First-principles data

the reaction BHOC(CH3)(CHC(CH3)(O))* → BOC(CH3)(CHC(CH3)(O))* + H* on Ru(0001) by harmonic transition-state theory on RPBE//rev-vdW-DF2 -> log10 of the forward rate constant in s⁻¹ (200 °C) 9.6, log10 of the forward rate constant in s⁻¹ (300 °C) 10.2, log10 of the forward rate constant in s⁻¹ (400 °C) 10.7, log10 of the backward rate constant in s⁻¹ (300 °C, per site at unit coverages) 9.6
the reaction CH3C(O)2CC(C)O* → CH3C(O)O* + CC(C)O* on Mo(110) by harmonic transition-state theory on optB88-vdW//rev-vdW-DF2 (remark: the same calculation in rev-vdW-DF2 missed its lab check on barriers) -> log10 of the forward rate constant in s⁻¹ (200 °C) 7.2, log10 of the forward rate constant in s⁻¹ (300 °C) 8.3, log10 of the forward rate constant in s⁻¹ (400 °C) 9.0, log10 of the backward rate constant in s⁻¹ (300 °C, per site at unit coverages) 7.0